First-principles data

bare Ru(0001), surface Ru atom (bonded to 9 Ru, and to F of the adsorbate; level with the adsorbate-free surface's top heavy atom; one of 11 alike) beside the adsorbed product of the step WF4* → WF3* + F* (earlier: WF6 dissociates at its bond to F, then the fragment gives F to the face), coverage 0.99 per nm²; r2SCAN ΔSCF on r2SCAN+rVV10 geometries (remark: its lab check passed, but had no case like this; the product may have lower forms); core-level Ru 3d5/2 binding energy (from the Fermi level, calibrated to one measured line) 279.75 eV; core-level Ru 3d5/2 binding-energy shift (relative to the substrate's own line) -0.25 eV; initial-state part of the Ru 3d5/2 shift (relative to the substrate's own line) -0.17 eV; final-state (screening) part of the Ru 3d5/2 shift (relative to the substrate's own line) -0.08 eV